Simulation summary

According to PBEsol on HSE06 geometries, a vacancy on the Mg sublattice paired with Mg-site Ga in MgO (charge +1, spin 1, about C2v symmetry, nucleus: Mg with 6 O at 2.01 to 2.23 Å, 2.23 Å from the atom with the most spin, mean of 2 alike) has a quadrupole coupling eQVzz/h of ²⁵Mg of 2.84 MHz and a net spin on the atom (in its Voronoi cell) of 0.006 electrons.
At the r2SCAN on HSE06 geometries level, C-site S paired with Si-site Mg in 4H-SiC (4H polytype, charge +1, spin 1/2, on the quasi-cubic site of C and the quasi-cubic site of Si, about C1 symmetry, nucleus: Mg with 4 C at 2.02 to 2.57 Å and 1 S at 2.36 Å, part of the defect, 2.1 Å from the atom with the most spin) shows a quadrupole coupling eQVzz/h of ²⁵Mg of -19.1 MHz and a net spin on the atom (in its Voronoi cell) of 0.048 electrons.
At the r2SCAN on HSE06 geometries level, a F interstitial paired with Ga-site Mg in GaN (charge -1, spin 1/2, about Cs symmetry, nucleus: Mg with 1 F at 1.85 Å and 3 N at 2.00 to 2.04 Å, part of the defect, 2.88 Å from the atom with the most spin) shows a quadrupole coupling eQVzz/h of ²⁵Mg of 23.3 MHz and a net spin on the atom (in its Voronoi cell) of 0.002 electrons.
According to PBEsol on HSE06 geometries, Si-site Ti paired with Si-site Mg in beta-Si3N4 (No. 176) (charge -1, spin 1/2, about C1 symmetry, nucleus: Mg with 4 N at 1.93 to 2.02 Å, part of the defect, 2.02 Å from the atom with the most spin) has a quadrupole coupling eQVzz/h of ²⁵Mg of 6.61 MHz and a net spin on the atom (in its Voronoi cell) of -0.001 electrons.